Computed values

Formula	System	Theory	Remark	Result
bond-switch-generated a-SiO₂ of normal density	reaction Si-O + NH3 → Si-NH2 + H-O of one molecule with one Si-O bond, at one 1.61 Å bond picked as typical, with the attacked Si bonded to 4 O, and the leaving O to 2 Si at an angle of 146° to the bond, in the product	r2SCAN+rVV10	the glass is a bond-switching model; other bonds change too	distance of the departing oxygen atom from the attacked silicon atom 2.48 angstrom; distance from the molecule-derived N to the attacked Si site 1.76 angstrom; d(N_molecule–H_transferred) 3.25 angstrom; distance between the leaving O and the transferred H 0.97 angstrom
porous carbon-doped oxide (SiCOH) with a methyl-to-silicon ratio of 2:3 (Si₂₇C₁₈O₄₅H₅₄ supercell)	reaction Si-O + H2O → Si-OH + H-O of one molecule with one Si-O bond, at one 1.63 Å bond picked as typical, with the attacked Si bonded to 3 O and 1 C, and the leaving O to 2 Si at an angle of 134° to the bond, in the product	r2SCAN+rVV10	the glass is a bond-switching model	distance of the departing oxygen atom from the attacked silicon atom 3.54 angstrom; distance from the molecule-derived O to the attacked Si site 1.61 angstrom; d(O_molecule–H_transferred) 3.05 angstrom; distance between the leaving O and the transferred H 0.97 angstrom